DFT results

r²SCAN predicts that Ni4AlGe3 [R3] has a V/N of 12.4 Å3/atom.
r²SCAN predicts that BaPtI6 [R-3] has a magnetic moment of 0.00 μB/atom.
r²SCAN gives a (021) slab of zirconium digermanide (ZrGe2) [Cmcm] a work function Φ of 4.67 eV.
HISS predicts that SrCa(O2)2 [C2/m] has a calculated HISS band gap of 5.80 eV and an offset of the lowest direct gap above the band gap calculated with HISS of 0.00 eV.
derived from G0W0@HSE06 predicts that Ba2ZnSe3 [Pnma] has a band gap increase from HSE06 to G0W0 of 0.74 eV.
r2SCAN+rVV10 gives the (010) surface of Ga2AlAsS3 [Cm] a specific surface energy of 0.67 J/m2.
r²SCAN gives Ti2NbPb [P4/mmm] a V/N of 18.8 Å3/atom.
r²SCAN predicts that Mn5Co6Ge [P-3m1] has a V/N of 11.5 Å3/atom.
r²SCAN gives Co8N [Fm-3m] a calculated density of 8.75 g/cc, a decomposition energy ΔE_d (compound minus competing phases) of 86 meV/atom, an atomisation energy per atom of 4.65 eV per atom and a DOS(E_F) of 0.77 per eV per atom.
r2SCAN+rVV10 predicts that As2TeS2 [C2] has a bulk modulus of 19 GPa.
r2SCAN, harmonic predicts that C1b MnPtSn has a minimum optical phonon frequency at q = 0 (r2SCAN, imaginary given as negative) of 158 cm-1, a highest q = 0 phonon frequency from the analytic part of the r2SCAN dynamical matrix of 178 cm-1, a lowest r2SCAN vibrational frequency among modes that double the unit cell (negative for an imaginary mode) of 60 cm-1, a frequency of the most unstable phonon mode from r2SCAN (negative, or 0 if all modes are stable) of 0 cm-1, a r²SCAN maximum phonon frequency ω_max of 197 cm-1 and a r2SCAN phonon frequency averaged over all modes of 135 cm-1.
r²SCAN predicts that Ag3Mg4F12 [Im-3] (remark: the magnetic order is undecided) has a highest magnetic moment on any atom of 0.23 μ_B, a μ_0M of 0.05 T, a Fermi-level spin polarization magnitude of 100 % and a ferromagnetic stabilization energy relative to the lowest competing magnetic order of 1 meV per magnetic atom.
r²SCAN gives Ti2NH [P3m1] a calculated bandgap of 0.00 eV.
QSGW with the vertex gives scheelite-type BaWO4 [I41/a] a vertex-corrected QSGW band gap of 8.08 eV and an E_g^dir (QSGW + vertex) of 8.15 eV.
r2SCAN+rVV10 predicts that Mg2SeS [R-3m] has a V/N of 18.9 Å3/atom.
r²SCAN predicts that the KScSiO4 (11-23) surface [P31c] (remark: perhaps lowered by a distortion) has a specific surface energy of 1.14 J/m2.
r2SCAN+U predicts that Sr2MnZrO6 [Fm-3m] has a calculated density of 5.58 g/cc.
r2SCAN+DMFT at 833 K with U = 11.7 eV, J = 0.93 eV and a fixed double counting predicts that Ni6AlSi [P4/mmm] (u: 11.7, j: 0.93, double counting: fixed, bands: r2scan, kelvin: 833) has a minimum of the magnetic-ion character at the VBM and at the CBM (DMFT, 0 if gapless or if the gap is set by a wide band) of 0.00 %.
r²SCAN predicts that Sc4SeS3 [Cmmm] has a V/N of 18.4 Å3/atom.
r2SCAN+DMFT at 600 K with a fixed double counting, paramagnetic predicts that MgTi3N [Pm-3m] has a gap in the paramagnetic DMFT spectral function of 0.0 eV, a m*/m_DFT from DMFT of 1.20, a maximum DMFT instantaneous local moment √⟨m_z²⟩ of 1.62 μ_B and a DMFT long-time local moment along one axis in the paramagnetic state, maximum over sites of 0.10 μ_B.
r²SCAN gives HfCu2P2 [P-3m1] a magnetic moment of 0.00 μB/atom.
r²SCAN predicts that VNi [P4/mmm] has a G of 92 GPa and a tensile modulus of 243 GPa.
r2SCAN+DMFT at 600 K with a fixed double counting gives NiAs-type iron monoantimonide [P63/mmc] (double counting: fixed, kelvin: 600) a minimum of the magnetic-ion character at the VBM and at the CBM (DMFT, 0 if gapless or if the gap is set by a wide band) of 0.00 %.
r²SCAN predicts that the NbNi (10-11) surface [R-3m] has a specific surface energy of 2.61 J/m2.
r²SCAN gives Na2BO2(OH) [Pnma] a ΔE_f of -2.03 eV per atom.
r2SCAN+U gives the (112) surface of NiSeO4 [Cmcm] a specific surface energy of 0.61 J/m2.
r²SCAN gives the Mn2Pd3Sn (102) surface [C2/m] a specific surface energy of 1.29 J/m2.
HSE gives TiSnF6 [Fm-3m] a calculated direct band gap of 3.92 eV.
r²SCAN predicts that Ti3Os [Fm-3m] has a magnetic moment of 0.69 μB/atom.
r²SCAN gives the BaCoF4 (010) surface [Cmc21] a specific surface energy of 0.34 J/m2.
r2SCAN+rVV10 predicts that ZnInPSe [R3m] has a ΔE_f of -0.57 eV per atom.
r²SCAN gives the Mn12Ge5 (21-31) surface [R32] a specific surface energy of 1.28 J/m2.